First-principles data

rev-vdW-DF2 predicts that (Ti_WV_S) pair in suspended monolayer 2H-WS₂ (remark: a lower bound, as the guest's own compounds aren't counted; not checked against measurements) has a formation energy when neutral (W-rich, with Ti from hcp Ti) of 1.23 eV and a formation energy when neutral (S-rich, with Ti from hcp Ti) of -0.01 eV.

rev-vdW-DF2 gives Na substitutional at the Mo site of freestanding single-layer 2H-MoS₂ (remark: not checked against measurements) a formation energy when neutral (from bcc Na and bcc Mo) of 5.55 eV.

HSE06 predicts that Mo substitutional at the W site of freestanding single-layer 2H-WSe₂ (remark: a lower bound, as the guest's own compounds aren't counted; not checked against measurements) has a formation energy when neutral (W-rich, with Mo from bcc Mo) of -0.38 eV and a formation energy when neutral (Se-rich, with Mo from bcc Mo) of -2.33 eV.